Crystal, Symmetry, Theory, Result
trigonal Tl₃Mg₂SnCl₉, P3̄m1, r2SCAN shifted to the HSE06 gap+SOC, refractive index at long wavelengths 1.97; electronic permittivity 3.87; refractive index at 589 nm 2.03; birefringence at long wavelengths 0.015; birefringence at 589 nm 0.015; Abbe number 21
BaMn3Fe3O11, Cmcm, r2SCAN+U shifted to the HSE06 gap, refractive index at long wavelengths 2.41; electronic permittivity 5.79; refractive index at 589 nm 2.60; birefringence at long wavelengths 0.137; birefringence at 589 nm 0.177; onset of direct absorption at 1 per μm 2.32 eV